Calculated properties

r²SCAN+rVV10 run on LaAlO3 glass, one Kr atom, at one cell's lowest site, centred 2.32 Å from the nearest atom of the undisturbed glass, closest contact Kr to O 2.80 Å (remark: not checked against measurements; a learned potential made the glass; the energy may include a settling of the glass) finished: solution energy (from the free gas, negative if bound) = 0.85 eV, zero-point correction to the solution energy = 0.02 eV
r²SCAN+rVV10 on r²SCAN geometries run on bare W(100), one impact of a neutral 25 eV He atom, incident along the normal, on a line that passes 1.18 Å from W at the top and 1.79 Å from W at the top, slab at 0 K, at the moment of the greatest force on the projectile (remark: not checked against measurements; one trajectory, not a mean) finished: potential energy (relative to the slab at rest and the projectile far away) = 20.11 eV
r²SCAN+rVV10 run on freestanding (0001)-oriented film of wurtzite GaN (P63mc, 6 cation layers thick), 2×2 cell, with 2 × (F⁻ added on the positive face and H⁺ added on the negative face) per 35 Å² cell (remark: not checked against measurements) finished: spacing between cation layers 1 and 2 (counted from the polarization's positive face) = 2.585 Å, spacing between cation layers 2 and 3 (counted from the polarization's positive face) = 2.581 Å, spacing between cation layers 3 and 4 (counted from the polarization's positive face) = 2.579 Å, spacing between cation layers 4 and 5 (counted from the polarization's positive face) = 2.578 Å, spacing between cation layers 5 and 6 (counted from the polarization's positive face) = 2.581 Å
LC-ωPBE-D3(BJ)/SMD//B3LYP-D4 with no outer waters and a literature proton hydration energy run on the aqueous half-reaction [Ce(C5H7O2)(H2O)6]³⁺ + H2O + e⁻ ⇌ [Ce(C5H7O2)(H2O)7]²⁺, ligand, in any protonation state: acetylacetonate (remark: the same calculation in ωB97M-V/SMD missed its lab check; the method's mean absolute error on like measurements is 0.44 V) finished: standard reduction potential vs SHE = 2.36 V
r2SCAN run on HfB2 (P6/mmm), AlB2-type structure, in tension along [2-1-10], other stresses relaxed (remark: past the first instability in r2SCAN) finished: volume change (at 12.5% tensile strain) = 8.8 %, volume change (at 15% tensile strain) = 10.7 %, volume change (at 17.5% tensile strain) = 12.6 %, volume change (at 20% tensile strain) = 14.3 %, volume change (at 22.5% tensile strain) = 16.3 %, volume change (at 25% tensile strain) = 18.0 %
RPBE//rev-vdW-DF2 run on RuCp2 adsorbed on Ru(0001) precovered with 7.5 CO per nm², 1.59 nm² cell (remark: the same calculation in rev-vdW-DF2 missed its lab check on clean surfaces) finished: adsorption energy (negative if bound) = 1.16 eV, change in adsorption energy from the clean surface (positive if weaker) = 0.63 eV
r²SCAN on HSE06 geometries run on monoclinic HfO2 (P21/c), Lu on Hf's site next to Ta on Hf's site, charge -1, spin 1/2, about C1 symmetry, nucleus: Hf with 7 O at 2.06 to 2.25 Å, 3.43 Å from the atom with the most spin (remark: hardly checked against measurements for such a metal; the isotropic part lacks core polarization) finished: isotropic ¹⁷⁷Hf hyperfine coupling a = 11.0 MHz, axial ¹⁷⁷Hf hyperfine coupling b (A∥ = a + 2b) = 0.41 MHz
rev-vdW-DF2 run on (101)-oriented alpha-cristobalite SiO2 with 4.9 Q3 Si-OH surface sites per nm², band of the O-H stretch of weakly hydrogen-bonded OH bonded to Hf and Si (one mode per cell) at the reacting site after the step Ge-O-H* + Hf(NMe2)4 → Ge-O-Hf(NMe2)3* + HNMe2 (earlier: GeCl4 binds at O-H and loses Cl as HCl, then H2O replaces the grafted group's Cl with OH, releasing HCl (three times)), 1.6 nm² cell (remark: the product may have lower forms) finished: mean length of the stretching bonds = 0.982 Å
r2SCAN run on amorphous oxide with a metal composition of In:Ga:Zn = 3:2:1, Ga atom (bonded to 4 O; 3.42 Å from the defect) at an O vacancy holding two H (charge 0; as two H on metals; the missing O was bonded to 1 In, 1 Ga and 1 Zn; nearest metals Ga at 1.8 Å, Zn at 1.9 Å, In at 2.2 Å, Ga at 3.2 Å and Ga at 3.5 Å) (remark: such values missed their lab check; a learned potential made the glass) finished: quadrupole coupling C_Q of ⁷¹Ga = 19.5 MHz, field-gradient asymmetry η = 0.17
transition-state theory on RPBE with r²SCAN+rVV10's prefactor run on single adatom of W on Mo(110) with one quarter of its top-layer sites taken by Mg (remark: not checked against measurements; the added element's arrangement is assumed) finished: rate per path of hopping in the easiest direction (25 °C) = 4.1e-25 s⁻¹, rate per path of hopping in the easiest direction (100 °C) = 1.2e-17 s⁻¹, rate per path of hopping in the easiest direction (250 °C) = 4e-09 s⁻¹, rate per path of hopping in the easiest direction (400 °C) = 0.00021 s⁻¹
TASK on r²SCAN geometries run on As-doped InGaZnO4 (R3m, 11.1% of Zn sites substituted, 1.4×10²¹ cm⁻³), crystal with Ga and Zn in separate layers, periodic array of neutral dopants, at the undoped r2SCAN lattice, site symmetry 1, no spin-orbit coupling (remark: the same calculation in HSE06 missed its lab check; another form is close in energy, and other methods may prefer it) finished: computed change in the band gap (undoped host with as many electrons in jellium) = -0.034 eV, rise of the absorption edge (undoped host with as many electrons in jellium) = 1.244 eV, optical effective mass (undoped host with as many electrons in jellium) = 0.473 m_e, unscreened plasma energy (undoped host with as many electrons in jellium) = 1.99 eV
r2SCAN run on interstitial H near the interface of Al2SiO5 on GaN(0001), 2.5 Å into the amorphous Al2SiO5 from interface 1, the Ga face, (0001), of GaN against Al2SiO5, bonded to 1 O at charge +1, bonded to 1 Al + 1 Si at charge -1 (remark: one site in one model; one charge is only metastable; includes a wider rearrangement of the stack; the same calculation in HSE06 missed its lab check) finished: transition level above valence band of GaN (+1/-1) = 2.57 eV